{"formula": "bare Ir(111) surface", "case": "surface Ir atom (bonded to 9 Ir, and to S of the adsorbate; 0.1 Å above the adsorbate-free surface's top heavy atom) beside intact adsorbed BuSH, coverage 0.98 per nm²", "xc": "r2SCAN on r2SCAN+rVV10 geometries", "Bader charge of Ir (ground state) [e]": -0.01, "Bader charge of Ir (with the core hole, counting its charge) [e]": -0.16}